First-principles data

Within r²SCAN+rVV10, a surface Si atom (bonded to 3 Si, and to Hf of the adsorbate; 0.3 Å below the adsorbate-free surface's top heavy atom) beside the adsorbed product of the step HfCp(NMe2)3 → Hf(C5H5)(NMe2)2* + NMe2* on pristine p(2×2)-reconstructed Si(100) with buckled dimers (adsorption density 0.85 nm⁻²) (remark: the product may have lower forms) is found to have a Si-Si bond length (min) of 2.34 Å, a maximum Si–Si bond length of 2.39 Å and a r(Si_surf–Hf_ads) of 2.64 Å.